DFT results

[HSEsol] Ag₂SrGeS₄(110) in Pmn2₁, No. 31, 10.6 Å thick film: computed band gap = 2.58 eV [observed: bulk Ag2SrGeS4 (tetragonal): band gap = 1.73 eV]